Calculated properties

trigonal MnP2Se2 [P-3m1, trigonal] was studied in rev-vdW-DF2, where its magnetization M equals 0.41 μB per atom.
Within DFT-PBEsol, trigonal RuCoNi [P3m1, trigonal] is found to have a magnetization M of 0.76 μB per atom.
Within DFT-r2SCAN, tetragonal PbCrF6 [I4/m, tetragonal] is found to have a magnetization M of 0.25 μB per atom.
Within PBE0-1/3, Mo2Br7Cl [Cm] is found to have a magnetization M of 0.20 μB per atom.
cubic K2ReCl6 (under uniaxial strain of +3% in the [001] direction) was studied in MS2 (remark: not the ground state), where its magnetization M equals 0.33 μB per atom.
Within DFT (LDA), MnNiSi [P63/mmc] (at 1.5 GPa) is found to have a magnetization M of 0.61 μB per atom. When MnNiSi (Pnma) at ambient pressure is measured, the saturation moment per atom is 0.773 μB (300 K, at 20 kOe).
Within DFT-r2SCAN, tetragonal Fe2PtB2 [P4/mbm, tetragonal] (in the unit cell of Fe2NiB2) is found to have a magnetization M of 0.86 μB per atom.
triclinic Fe8Pt6CoPd [P-1, triclinic] (pressure: 15 GPa) was studied in DFT-PBEsol, where its magnetization M equals 1.58 μB per atom.
B19 TiAu [Pmma] was studied in OFR2, where its magnetization M equals 0.48 μB per atom.
Within PBEsol+SOC, UIr3B2 [P6/mmm] (+1% uniaxial strain along [0001]) is found to have a magnetization M of 0.26 μB per atom.
rhombohedral TaNb2Co8Al [R3m, rhombohedral] was studied in DFT (LDA), where its magnetization M equals 0.00 μB per atom.
monoclinic MnFe2PtPd2 [P2/m, monoclinic] was studied in DFT-PBEsol (remark: not the ground state), where its magnetization M equals 1.75 μB per atom.
MnFe3B4 [Pmm2] was studied in MS-B86bl, where its magnetization M equals 0.94 μB per atom.
tetragonal Ca2CrO4 [I4/mmm, tetragonal] (under +3% shear between [110] and [001]) was studied in optPBE-vdW, where its magnetization M equals 0.28 μB per atom.
orthorhombic LiNi5 [Cmmm, orthorhombic] was studied in PBEsol+SOC, where its magnetization M equals 0.43 μB per atom.
Sr3CuPtO6 [C2/c] was studied in DFT-PBEsol, where its magnetization M equals 0.09 μB per atom.